r2SCAN+rVV10 gives tetragonal CoNi3 (I4/mmm) a total magnetic moment per atom of 1.03 μB/atom. When CoNi3 (Fm-3m) is measured, the saturation moment per atom is 0.9 μB (extrapolated to 0 K and infinite field, magnetic induction).
PBEsol gives cubic Cs2InCrCl6 (Fm-3m) (remark: not the ground state) a total magnetic moment per atom of 0.30 μB/atom.
r²SCAN gives the (001) surface of ScMnGe (I4/mmm) (13.4 Å film) a total magnetic moment per atom of 1.27 μB/atom.
r2SCAN+rVV10 predicts that the tetragonal Zr2Co2Au(1 0 0) surface (P4/mbm) (d_slab = 3.4 Å) has a total magnetic moment per atom of 0.21 μB/atom.
HSE06 gives a (100) thin film of Ir2CoNi (thickness t ≈ 7 Å) a total magnetic moment per atom of 0.93 μB/atom.
r²SCAN gives the tetragonal FeCo3Ga2(1 0 1) surface (P4/mmm) (d_slab = 8.1 Å) (remark: doubtful) a total magnetic moment per atom of 1.21 μB/atom.
HISS predicts that the (110) surface of Rh2CoAl3 (P4/mmm) (8.3 Å film) has a total magnetic moment per atom of 0.18 μB/atom.
HISS predicts that a (001) film of Ni3P (about 10 Å thick, with Co for the outermost Ni) has a total magnetic moment per atom of 0.33 μB/atom.
PBEsol gives the C14 TiZn2(10-10) surface (d_slab = 8.6 Å) a total magnetic moment per atom of 0.43 μB/atom.
PBEsol+U+SOC predicts that rhombohedral LiCrSe2 (R-3m) has a total magnetic moment per atom of 0.75 μB/atom.
PBEsol gives a (010) thin film of WIrCo2 (approximately 9 Å in thickness, {10-10}-oriented in the parent hexagonal frame, ruthenium in place of the outermost iridium) a total magnetic moment per atom of 0.22 μB/atom.
PBEsol predicts that a (001) thin film of Ni4ZnO5 (~7 Å slab cut parallel to the {110} planes of the cubic parent structure) (remark: not the ground state) has a total magnetic moment per atom of 0.52 μB/atom.
PBEsol predicts that trigonal Fe2CoNi3 (P-3m1) has a total magnetic moment per atom of 1.41 μB/atom.
HSE06 gives cubic Ba2HoNbO6 (Fm-3m) a total magnetic moment per atom of 0.40 μB/atom.
PBEsol gives trigonal Mn2ZnO6 (P-31m) a total magnetic moment per atom of 0.44 μB/atom.
HSE12 predicts that a (100) thin film of KMnF3 (roughly 9 Å in thickness, outermost F sites occupied by H) has a total magnetic moment per atom of 1.00 μB/atom.
PBEsol gives the rhombohedral CoAg3Al3(11-20) surface (R3m) (d_slab = 7.1 Å) a total magnetic moment per atom of 0.19 μB/atom.
M05-2X gives monoclinic Cr2CuAgSbS6 (C2) a total magnetic moment per atom of 0.45 μB/atom.
LDA gives the tetragonal IrNi3(1 1 0) surface (P4/mmm) (d_slab = 5.5 Å) a total magnetic moment per atom of 0.40 μB/atom.
r²SCAN gives the (110) surface of Fe2IrAl3 (P4/mmm) (4.1 Å film) a total magnetic moment per atom of 0.84 μB/atom.
PBEsol predicts that the tetragonal Sc6RuCo(1 0 0) surface (I4/mmm) (d_slab = 6.7 Å) has a total magnetic moment per atom of 0.06 μB/atom.
r2SCAN+D3(BJ) predicts that an ultrathin sheet of monoclinic CuAsF5 (C2/c) (1-layer slab) (remark: not the ground state) has a total magnetic moment per atom of 0.14 μB/atom.
r2SCAN+rVV10 gives the orthorhombic CoNi3Al3(1 0 0) surface (Imm2) (d_slab = 4.0 Å) a total magnetic moment per atom of 0.37 μB/atom.
PBEsol gives the (100) surface of CoPt5 (Cmmm) (7.7 Å film) a total magnetic moment per atom of 0.54 μB/atom.